Computed values

crystal & case & functional & remark & initial-state Zn 1s core-level binding energy shift relative to the Zn average in the defect-free film [eV] & ΔE$_{B}$(Zn 1s, initial state) with respect to the same site in the defect-free cell [eV] \\
\hline
amorphous InGaZnO4 & Zn atom (bonded to 4 O; 2.64 Å from the defect) at interstitial H (charge -1; as a hydroxyl; nearest metals Zn at 2.6 Å, Zn at 2.7 Å, In at 2.7 Å, In at 2.9 Å and Zn at 3.4 Å) & r2SCAN & not checked against measurements; a learned potential made the glass; it may ionize in a larger cell; metals trap two of the electrons, and in HSE06 such forms are almost never as stable as charge +1; without the cell's charged background, about 0.2 eV higher per unit of positive charge; with the core hole its sign may differ & -0.11 & -0.07 \\